Calculated properties

Task: estimate the r2SCAN+SOC result for the (11-20) surface of BaMgAuZn [R3m] (7.0 Å film).
Answer: E<sub>vac</sub> − E<sub>F</sub> 3.02 eV

Task: estimate the r2SCAN result for AcZn2VN4 [I-42m].
Answer: calculated E<sub>gap</sub> 1.44 eV

Q: What does r2SCAN+rVV10+SOC give for the (001) face of Rb<sub>2</sub>PdH<sub>2</sub> (rubidium palladium hydride) [I4/mmm, No. 139] (19.0 Å slab)?
A: The γ<sub>surf</sub> is 0.17 J m-2.

Task: estimate the vdW-DF-cx result for alpha-quartz SiO<sub>2</sub> [P3<sub>2</sub>21, No. 154].
Answer: calculated largest spacing between adjacent energy levels near the Fermi level 6.010 eV and calculated ε(lowest unoccupied) − ε(highest occupied) 6.010 eV
Experiment gives it a band gap of 9.0 eV (quartz, approximate).

Q: What does HSEsol give for the (101) face of W<sub>4</sub>Rh<sub>5</sub>Zn intermetallic [P4/mmm, No. 123] (10.9 Å slab)?
A: The E<sub>vac</sub> − E<sub>F</sub> is 4.32 eV.

Task: estimate the BEEF-vdW result for neutral V<sub>Co</sub> in YCoSb<sub>2</sub> (yttrium cobalt antimonide) [P4/nmm, No. 129] (32-atom supercell, referenced to the pure elements) (remark: doubtful: it includes the strain energy of another functional's geometry).
Answer: formation enthalpy -0.15 eV

Task: estimate the r2SCAN result for Co<sub>Mn</sub> (site 1 of 2) in BiInMn<sub>2</sub>O<sub>6</sub> (bismuth indium manganese oxide) [R3, No. 146] (site fraction 1/8) (remark: doubtful: the run may have ended in a false, metastable or unconverged electronic or spin state).
Answer: total spin moment per cell 28 Bohr magnetons

Q: What does HSE06 give for the (100) surface of RbKMgH4 [I4mm] (10.1 Å film)?
A: The calculated direct band gap is 3.251 eV.

Q: What does PBEsol give for the (110) surface of Ba3Pd2Zn4 [C2/m] (8.3 Å film)?
A: The γ<sub>surf</sub> is 0.75 J m-2.

Q: What does HSE06 give for the (100) face of HfTiS<sub>4</sub> (hafnium titanium sulfide) [P2<sub>1</sub>, No. 4] (17.4 Å slab)?
A: The calculated direct band gap is 1.286 eV.

Q: What does r2SCAN+D3(BJ) give for neutral V<sub>As</sub> (site 2 of 2) in AsSeS [P1, No. 1] (36-atom simulation cell)?
A: The mean outward displacement of first-shell atoms from the defect site is 0.152 Å and the largest displacement of a host atom is 1.926 Å.

Task: estimate the PBEsol result for a neutral Ca vacancy in CsCaN3O6 [R3] (44-atom cell).
Answer: total spin moment per cell 2 Bohr magnetons and maximum local spin moment 0.123 Bohr magnetons

Task: estimate the SevenNet-l3i5 (machine-learned potential) result for the (110) face of Ti<sub>2</sub>MoNi intermetallic [P4/mmm, No. 123] (6.6 Å slab).
Answer: γ<sub>surf</sub> 1.75 J m-2

Task: estimate the HSEsol result for a thin film exposing the (100) face of Hf<sub>2</sub>Co<sub>2</sub>In intermetallic (slab thickness of about 7 Å, indexed in the ordered cell, Co atoms nearest the surface replaced with Ni).
Answer: near-Fermi-level density of states (DOS, window half-width ≈ 0.2 eV) 0.618 states/eV per atom

Q: What does GFN1-xTB (tight binding) give for B<sub>5</sub>N<sub>4</sub>P [I-4m2, No. 119]?
A: The C13 is 169.9 GPa, the C33 is 612.6 GPa, the C44 is 314.1 GPa, the Poisson's ratio ν<sub>H</sub> in the Hill approximation is 0.165 and the hardness (Vickers, empirical estimate) is 41.14 GPa.

Task: estimate the WC result for the (100) surface of NbMo [P4/nmm] (9.0 Å film).
Answer: E<sub>vac</sub> − E<sub>F</sub> 4.50 eV

Q: What does r2SCAN give for Co substituting for Cr in HfNbCr4 [F-43m] (1 in 16)?
A: The lattice parameter a is 6.968 Å, the average bond length at the dopant site (6 nearest neighbors) is 2.480 Å and the change in cell volume per atom is -0.612 %.

Task: estimate the PET-OMat-S+D3(BJ) (machine-learned potential) result for Rb2NiBi2 [Cmcm].
Answer: average volume per atom 33.7 Å³/atom

Task: estimate the HSE06 result for the (100) face of Co<sub>2</sub>B (cobalt boride) [I4/mcm, No. 140] (7.4 Å slab) (remark: doubtful: it includes the strain energy of another functional's geometry).
Answer: γ<sub>surf</sub> 2.57 J m-2

Task: estimate the r2SCAN result for Ru<sub>In</sub> in hexagonal InGaO<sub>3</sub> [P6<sub>3</sub>/mmc, No. 194] (site fraction 1/6) (remark: doubtful: the cell isn't fully relaxed).
Answer: substitution energy 2.71 eV

Task: estimate the PBEsol result for Ta<sub>5</sub>Bi intermetallic [P2/m, No. 10].
Answer: average volume per atom 18.6 Å³/atom

Q: What does SevenNet-l3i5 (machine-learned potential) give for Sc8Al3InSe4 [R-3m]?
A: The arithmetic mean of the Voigt and Reuss shear moduli is 30.37 GPa, the Young's modulus (Voigt–Reuss–Hill average) is 80.33 GPa, the C11 is 108.4 GPa, the C12 is 42.19 GPa, the C13 is 66.83 GPa and the C33 is 120.5 GPa.

Q: What does HISS give for ZrIr intermetallic [P2<sub>1</sub>/m, No. 11]?
A: The near-Fermi-level density of states (DOS, window half-width ≈ 0.4 eV) is 0.295 states/eV per atom.

Q: What does PBEsol give for the (110) surface of HfZrMoZn [P4mm] (11.9 Å film)?
A: The γ<sub>surf</sub> is 2.05 J m-2.